DFT results

r2SCAN+rVV10 predicts that the etch step *GeF2 + *O + HF(g) + HF(g) → *GeF2-F + *O-H + HF(g) (HF splitting its H-F bond over GeF2 and O, with a second HF as the proton's relay) on fluorinated rutile GeO₂(110) slab with a terminal F density of 5.6 nm⁻² and a bridging F density of 5.6 nm⁻² (before the step the site Ge has bonds of 1.84, 1.84, 1.86 and 1.86 (to O) and 1.92 and 1.92 Å (to F), 1.07 nm² slab cell) (remark: sensitive to the slab's thickness) has a Ge-F distance at the transition state (a bond that the reaction forms) of 1.81 Å, a F-H distance at the transition state (a bond that the reaction forms) of 1.01 Å, a O-H distance at the transition state (a bond that the reaction forms) of 1.29 Å, a F-H distance at the TS (shorter of the two bonds cleaved) of 1.15 angstrom, a F-H bond length at the saddle point, longer of two broken bonds of 1.36 angstrom and a ν_imag(TS) (lower bound) of 646 1/cm.
r2SCAN+rVV10 gives the etch step (*Ge)GeHF2 → *GeF + GeHF(g) (GeHF leaving) on H/Ge(111) at a coverage of one H on every top-layer Ge atom (1.25 nm² slab model) (remark: the saddle covers only part of the step) a Ge-F distance at the transition state (a bond that the reaction forms) of 2.08 Å, a scissile Ge–F bond length in the transition structure of 1.96 angstrom and a TS bond distance of the Ge–Ge bond cleaved in the reaction of 2.72 angstrom.